Within HSE06, the Y_Zr defect in monoclinic ZrO₂ (P2₁/c) (charge +1, spin 1, about C1 symmetry, nucleus: O with 2 Zr at 2.17 to 2.20 Å and 1 Y at 2.37 Å, with the most spin) (remark: a lower, rearranged state exists) is found to have an a_iso(¹⁷O) of -21.6 MHz, an A_dip(¹⁷O) (A∥ = A_iso + 2A_dip) of -61.2 MHz, a C_Q(¹⁷O) of -14.7 MHz, an EFG asymmetry (V_xx − V_yy)/V_zz of 0.27, a spin density integrated over the atom's Voronoi cell of 0.829 electrons and a s contribution to the site's PAW-sphere spin magnetisation of 0.011 electrons.
Al_Ga-V_Zn in InGaZnO₄ (P2/m) (with its cations ordered, net spin 0 μB at charge 0 and 1 μB at charge -1, in a metastable form at charge 0) was studied in DD-r2SCAN (remark: one charge is never the lowest (negative U); may be a broken-symmetry spin state; such values missed their lab check), where its lattice relaxation energy in charge state 0, starting from the relaxed structure of charge state -1 equals 1.01 eV and its lattice relaxation energy in charge state -1, starting from the relaxed structure of charge state 0 equals 1.47 eV.
the ALD surface step CH₃OH* + F* → CH₃O* + HF* on Rh(111) with 9.9 nm⁻² of preadsorbed F (1.01 nm² cell) was studied in harmonic transition-state theory on optB88-vdW//rev-vdW-DF2 (remark: the same calculation in rev-vdW-DF2 missed its lab check on clean surfaces' barriers), where its log10 of the site-normalized forward rate constant in s⁻¹ at unit coverages, 200 °C equals 5.9, its log10 of the site-normalized forward rate constant in s⁻¹ at unit coverages, 300 °C equals 7.2 and its log10 of the site-normalized forward rate constant in s⁻¹ at unit coverages, 400 °C equals 8.2.
non-polar orthorhombic HfO₂ (space group Pbcn) doped with 6.25 cat.% Gd and charge-balanced by oxygen vacancies on 1.56% of oxygen sites (clamped to the polar phase's (001) plane at -3% biaxial strain, in its own lowest orientation, one quasi-random Hf30Gd2O63 cell) was studied in r2SCAN+rVV10, where its cell volume per cation equals 35.77 Å³ and its mean in-plane stress (tensile positive) equals -6.7 GPa.
The V_Zr defect in zircon-type ZrSiO₄ (charge -1, spin 1/2, about C1 symmetry, nucleus: Si with 4 O at 1.63 Å, 3.47 Å from the atom with the most spin) was studied in r2SCAN on HSE06 geometries (remark: this charge is never the stable one; the state is in doubt; the isotropic part lacks core polarization), where its ²⁹Si Fermi contact term equals 1.50 MHz and its ²⁹Si anisotropic hyperfine parameter b (with A∥ = a + 2b) equals -0.35 MHz.
planar-constrained hexagonal h-AlN with 8.33% of the cations replaced by Be and 8.33% by Ge (stress-free, one quasi-random Al40Be4Ge4N48 cell) was studied in PBEsol (remark: not checked against measurements), where its a lattice parameter equals 3.262 Å and its c lattice parameter equals 4.218 Å.
Within HSE06, Y_Al-Oᵢ in alpha-Al₂O₃ (R3̄c) (in its lowest form at each charge) (remark: the supercell may bias an open shell's anisotropy; not checked against measurements) is found to have a defect level E(+1/0) − E_v, hydrostatic strain with ΔV/V₀ = -1.5% of 1.232 eV, a defect level E(+1/0) − E_v, hydrostatic strain with ΔV/V₀ = +1.5% of 1.178 eV, a (+1/0) charge transition level above the VBM at -2% biaxial strain in the (001) plane of 1.202 eV, a (+1/0) charge transition level above the VBM at +2% biaxial strain in the (001) plane of 1.010 eV, a (+1/0) charge transition level above the VBM at -1% strain under uniaxial stress along [100], most favorable defect orientation of 1.161 eV and a (+1/0) charge transition level above the VBM at +1% strain under uniaxial stress along [100], most favorable defect orientation of 1.080 eV.
Within PBEsol, a single Nb adatom on β-Si3N4(10-10) with 4.5 NH2 and 4.5 NH per nm² (unreacted with the surface) (remark: the same calculation in r2SCAN+rVV10 missed its lab check; rests on an intact structure that is metastable against reacting with the surface; the program warned about an electronic state) is found to have an adatom adsorption energy vs. free atom, sign chosen so that positive means bound of 1.88 eV.
Within HSE06 on r2SCAN geometries, rhombohedral InGaZnO₄ (R3m) with W substituting for 11.1% of the Ga (1.4×10²¹ dopants per cm³) (crystal with Ga and Zn in separate layers, periodic array of neutral dopants, at the undoped r2SCAN lattice, site symmetry m, no spin-orbit coupling) (remark: not checked against measurements; another form is close in energy, and other methods may prefer it; unreliable, as the coarse k-mesh may polarize the carriers falsely) is found to have a minority-spin VBM minus majority-spin VBM of 0.021 eV and a CB edge exchange splitting (minority spin minus majority spin) of 0.033 eV.
monoclinic (P21/c) HfO2 with Ca on 6.25% of the cation sites and W on 6.25% of the cation sites (stress-free, one quasi-random Hf28Ca2W2O64 cell) was studied in r²SCAN (remark: not checked against measurements), where its shortest lattice parameter of the pseudocubic cell equals 5.122 Å, its intermediate pseudocubic lattice parameter equals 5.188 Å and its length of the longest pseudocubic cell edge equals 5.297 Å.
Within harmonic transition-state theory on RPBE//rev-vdW-DF2, the reaction cyclo[C(CH₃)(NCH₃)N(CH₃)SiH]* → SiHN(C(CH₃)(NCH₃))(CH₃)* on Ni(111) is found to have a log10 k_fwd (s⁻¹) at 200 °C of 8.1, a log10 k_fwd (s⁻¹) at 300 °C of 8.8, a log10 k_fwd (s⁻¹) at 400 °C of 9.4 and a log10 of the reverse rate coefficient in s⁻¹ at 300 °C of 1.2.
Within r²SCAN, Si₃Ge (space group P-4m2) in which S replaces 2.08% of the Si atoms (7.5×10²⁰ cm⁻³) (ordered alloy, periodic array of neutral dopants, site beside 2 Si and 2 Ge, at the undoped r2SCAN lattice, site symmetry mm2) (remark: not checked against measurements; another form is close in energy, and other methods may prefer it) is found to have a c-axis lattice strain upon cell relaxation of 0.133 %, a lattice strain ε_⊥c for an unconstrained cell of -0.046 %, a (Δa/a)/N_dopant of 0.18 Å³ and a calculated ΔE_g from dopant-induced strain only of -0.008 eV.